| Crystal | Space group | System | experiment | Theory | Remark | Result |
|---|---|---|---|---|---|---|
| As4I3P3 | Cm, #8 | 2D sheet, 2L | - | DFT (LDA) | - | calculated band gap 0.0 eV |
| NiSi4Ti(11-20) surface | R-3m, #166 | 3.7-Å-thick slab | - | DFT-PBE | - | mean NN distance 2.321 Å; distance between the top and bottom atomic planes of the slab 2.149 Å; separation of the closest pair of atoms 2.257 Å |
| HfSnO4 | Cmmm | (100) surface, 6.7 Å film | - | DFT (LDA) | - | mean NN distance 1.987 Å; distance between the top and bottom atomic planes of the slab 6.263 Å; separation of the closest pair of atoms 1.937 Å |
| Hf3SSe5 | Cm | sheet, 2 layers | - | PBE+D3(BJ) | - | cleavage energy E_cl 0.4 J/m2 |
| PdZnAl | - | (110) film, about 8 Å thick | - | revPBE | - | work function φ 3.9 eV |
| InN5Sc2Y2 | R3m, #160 | neutral missing Sc atom (site 1 of 2), 30-atom host supercell | - | DFT-PBEsol | doubtful: the moment doesn't fit the electron count, so bands are partly filled on this k-mesh | total magnetization of the cell 1.997 μ_B; maximum local spin moment 0.180 μ_B |
| C2SiTa | P-4m2, #115 | - | - | DFT-PBE | - | calculated band gap 0.0 eV |
| B4Co2Mo | - | (001) slab, roughly 12 Å in thickness, outermost Co sites occupied by Mn | - | DFT (LDA) | - | magnetization M 0.1 Bohr magnetons per atom |
| ordered PtGe0.5Si0.5 | P2_1/m, #11 | - | - | DFT-PBEsol | - | D(E_F) 0.237 states/eV per atom |
| SSe5W3 | - | 2D sheet | - | DFT-r2SCAN | doubtful | conduction band minimum below the vacuum level 3.8 eV |
| lead fluoride | R-3m, #166 | Bi substitutional on Pb, 25% Bi doping, -3% biaxial strain in the (111) plane | undoped PbF2 (cubic, Fm-3m): band gap 5.0 eV | DFT-PBE | - | calculated widest DOS gap near the Fermi level E_F 3.419 eV; calculated energy gap between occupied and unoccupied states 0.000 eV |
| Fe7Co | Im-3m | neutral Fe vacancy (next to 2 Co and 6 Fe), 32-atom cell | - | DFT-PBE | - | density of states N(E) averaged over approximately E_F ± 0.4 eV 0.816 states/eV per atom; spin polarisation of the electronic states near the Fermi level -8.98 %; maximum local spin moment 2.624 μ_B |